Simulation summary

PbBi6Te10 (R-3m) / r²SCAN+rVV10 / mass per unit volume: 7.66 g/cm^3 / energy above the lowest-energy combination of other phases: -1 meV atom⁻¹ / cohesive energy: 2.85 eV per atom
(100)-oriented In₂Ni₂La surface (C2/m), spin-paired calculation / r²SCAN+rVV10 / surface energy per unit area: 1.21 J m-2
GaTlSe₂ (I4/mcm) / r²SCANh / calculated band gap: 1.26 eV; vs measured: GaTlSe2 (C2/c): band gap 1.93 eV (indirect)
HfCs₄Se₄ (I-42m) / r²SCAN+rVV10 / magnetic moment per atom: 0.00 Bohr magnetons per atom
Nb₂ZrBa₂O₉ (P6₃/mmc) / HSE06 / heat of formation: -3.05 eV per atom
C40 NbSi2 (P6222), (0001) surface / r2SCAN / work function φ: 4.03 eV; vs measured: NbSi2 (P6222): work function 4.19 eV (298 K)
Ga₂Ru₃Hf (P-3m1) / r2SCAN / heat of formation: -0.58 eV per atom
MoMg₃O₆ (R-3) / r²SCAN+rVV10 / heat of formation: -2.67 eV per atom